Calculated properties

Within r2SCAN, interstitial P (Pᵢ) diffusion in copper [Fm3̄m] (highest saddle point for 3D diffusion, P coordinated by 6 Cu, host Cu displaced from lattice sites) is found to have a lower vibrational energy ħω of P perpendicular to the migration path (host atoms fixed) of 35 meV and a higher P vibrational frequency ħω normal to the jump path in a rigid host lattice of 66 meV. The V_Ti–P complex in titanium disilicide [Fddd] (P coordinated by 7 Si and 4 Ti, one Si atom displaced from its own site onto the Ti sublattice) was studied in r2SCAN, where its energy quantum of the softest of the three localised phosphorus vibrations with the host held fixed equals 30 meV, its P LVM energy (middle of 3 modes, fixed host) equals 32 meV and its highest of the three localised-mode energies of phosphorus (frozen host) equals 37 meV. P at a vacancy trap site in molybdenum [Im3̄m] (P at a site neighboring 14 Mo) was studied in r2SCAN, where its energy quantum of the softest of the three localised phosphorus vibrations with the host held fixed equals 20 meV, its P LVM energy (middle of 3 modes, fixed host) equals 20 meV and its highest of the three localised-mode energies of phosphorus (frozen host) equals 20 meV.